DFT results

DFT-HSE06 predicts that Sr2PdH4 (I4/mmm) has a B_0 of 38 GPa.

EAM (force field) gives CoNiAgAl (Pmm2) a B_0 of 114 GPa.

DFT-PBEsol predicts that La2PtZn (Amm2) has a B_0 of 61 GPa.

DFT-PBEsol gives K3Mg2BiO6 (C2/m) a B_0 of 87 GPa.

DFT-PBEsol predicts that Ta3MoAu2 (Amm2) has a B_0 of 219 GPa.

MACE-MPA-0 (machine-learned potential) predicts that YMn2SiP (I4mm) has a B_0 of 123 GPa.

PET-OMAD-S (machine-learned potential) predicts that InAl2P3 (Pmn21) has a B_0 of 76 GPa.

DFT-PBEsol gives Ba2ZnCuP2 (P-6m2) a B_0 of 62 GPa.

DFT-r2SCAN predicts that Hf4GaPbAs6 (I-42m) has a B_0 of 110 GPa.

DFT-PBEsol predicts that LuMoO4F (P-1) has a B_0 of 70 GPa.

PET-OMAD-S (machine-learned potential) gives IrCu2Al4 (Cmmm) a B_0 of 134 GPa.

DFT-PBEsol gives ordered CuAl0.5In0.5Se0.5S0.5Te (P1) a B_0 of 62 GPa.